N on P's site next to a vacancy of In in zinc-blende InP [F-43m] (charge -2, spin 1/2, about Cs symmetry, nucleus: In with 4 P at 2.55 to 2.58 Å, 2.55 Å from the atom with the most spin) was studied in PBEsol on HSE06 geometries (remark: the isotropic part lacks core polarization), where its isotropic ¹¹⁵In hyperfine coupling a equals -71.3 MHz and its axial ¹¹⁵In hyperfine coupling b (A∥ = a + 2b) equals -1.30 MHz. A substitutional Ir impurity at the In site in cubic indium(III) oxide (charge +2, spin 1, on the In site with 6 O at a mean 2.18 Å, about Ci symmetry, nucleus: In with 6 O at 2.12 to 2.28 Å, 3.37 Å from the atom with the most spin, mean of 2 alike) was studied in PBEsol on HSE06 geometries (remark: the isotropic part lacks core polarization), where its isotropic ¹¹⁵In hyperfine coupling a equals -25.5 MHz and its axial ¹¹⁵In hyperfine coupling b (A∥ = a + 2b) equals 0.35 MHz.